HSE12s+SOC gives a (110) slab of ZnSr2Ba (around 8 Å in thickness, indices relative to the ordered structure's axes, outermost Ba exchanged for Ca) a computed E_gap of 0.00 eV.
HSE06 gives a Sn2Ga2In3(100) slab (space group C2/m) (15.3 Å slab) a computed E_gap of 0.00 eV.
r2SCAN+rVV10 gives an AuYO(100) slab (space group P4/nmm) (9.5 Å slab) an electron affinity (EA) of 3.45 eV.
PBEsol predicts that a neutral Ag vacancy (site 4 of 5) in Mg3Ag12Al (space group P4/mmm) (32-atom cell, from the pure elements) has a formation enthalpy of 0.89 eV.
AM05+U gives a zinc dopant on a boron site in SrB2PtO6 (space group R-3) (1-in-8 replacement) a net magnetic moment of the simulation cell (spin only) of 1 μB and a maximum local spin moment of 0.132 μB.
r2SCAN+D4 predicts that an InAgBaP2(110) slab (space group C2/m) (8.1 Å slab) has an electron affinity (EA) of 2.42 eV.
TM predicts that a (10-10) film of TiPdIn (about 8 Å thick, with Mg for the outermost In) has an electron work function of 3.95 eV.
MACE-MPA-0 (machine-learned potential) gives an Y2Mg6Ca(11-20) slab (space group P6/mmm) (13.5 Å slab) a surface energy γ of 0.77 J m⁻².
AM05 gives Mg4Au5Cu (space group P4/mmm) a DOS within ~0.4 eV of EF of 0.276 states/eV per atom.
r2SCAN predicts that Ni substituting for Rh in RhCo4Al5 (space group P4/mmm) (1 in 4) (remark: doubtful) has a ΔE_sub of 0.58 eV.
HSE06 gives hexagonal GaYO3 (space group P6_3cm) a computed max. energy gap near EF of 4.755 eV and a computed HOMO-LUMO energy gap ΔEHL of 4.755 eV.
r2SCAN gives a Ga2Pt7Ba3(100) slab (space group C2/m) (13.8 Å slab) a DOS within ~0.2 eV of EF of 0.391 states/eV per atom.